Within PET-OMat-S (machine-learned potential), Pb2CdSn2S5 (R-3m) is found to have a lowest zone-center optical phonon frequency (negative if imaginary) of 29.95 cm⁻¹.

Within PET-OMat-S (machine-learned potential), As1 B3 In1 P3 (Cm) is found to have a lowest zone-center optical phonon frequency (negative if imaginary) of 69.58 cm⁻¹.